We ran PBEsol+D3 on BaSrPb2Br2 (#160) (periodic 1/1 multilayer) (remark: doubtful: it includes the strain energy of another functional's geometry) and found that its formation energy from the elements is -1.5 eV per atom.
Experiment gives GaPO4 (trigonal, P3121) a formation enthalpy of -1413 kJ/mol. When GaPO4 (#82) is calculated with DFT-PBEsol, the formation energy from the elements is -2.2 eV per atom.